Simulation summary

hybrid DFT (HSE06) gives La$_2$BaO$_2$ (I4/mmm, No. 139) (lattice fixed to that of BaY$_2$O$_2$) a lowest optical phonon at the zone centre (negative if imaginary) of -28.01 cm⁻¹.
rVV10 gives PtSnHfS$_6$ (P312, No. 149) a volume of 22.6 Å³/atom.
DFT (r2SCAN) gives In4GaP3Sb2 (R3m) (-0.8% biaxial strain in the (11-20) plane) a lowest optical phonon at the zone centre (negative if imaginary) of 28.62 cm⁻¹.
hybrid DFT (HSE06) gives GaYN$_2$ (P$\bar{4}$m2, No. 115) (+0.5% axial strain in the [100] direction) a calculated band gap of 1.59 eV.
DFT (PBEsol) gives Zr2TiCu (P4/mmm) (+2% biaxial strain in the (100) plane) a density of states within about 0.2 eV of the Fermi level of 0.792 states/eV per atom, a mean Fermi velocity of 2.870 10⁵ m/s, an energy relative to the unstrained cell of 8.741 meV/atom and a mean in-plane stress, positive in tension of 3.788 GPa.
MACE-MPA-0 (machine-learned potential) predicts that TaNbMo8 (Cmmm) (+2% biaxial strain in the (001) plane, other dimensions held) has a lowest optical phonon at the zone centre (negative if imaginary) of 93.77 cm⁻¹.
DFT (r2SCAN) predicts that AlCoTi (I4mm, No. 107) (-1% axial strain in the [001] direction) has a resistivity from phonons at 300 K (in the basal plane) of 58.52 μΩ cm, a resistivity from phonons at 300 K (along c) of 40.84 μΩ cm, an electron-phonon coupling constant λ of 0.618 and an electrons' mean free path at 300 K of 3.267 nm.
TASK predicts that ZnMg$_5$S$_3$Se$_3$ (R3, No. 146) has a calculated smallest direct gap of 4.608 eV.
PBEsol+DMFT predicts that Al$_3$Os$_2$Mn (Cmmm, No. 65) (lattice fixed to that of MnFe$_2$Al$_3$) has a calculated band gap of 0.00 eV.
DFT (PBEsol) predicts that ZnMn$_3$O$_4$ (P$\bar{4}$3m, No. 215) (remark: not the ground state) has a bulk modulus of 133 GPa.
SevenNet-l3i5 (machine-learned potential) predicts that ZnBe$_4$Se$_5$ (I$\bar{4}$m2, No. 119) has a bulk modulus of 73 GPa.
LDA+SOC predicts that ZrPtGe (P-6m2) (remark: doubtful: it includes the strain energy of another functional's geometry) has an energy relative to the F-43m structure of 45.35 meV/atom.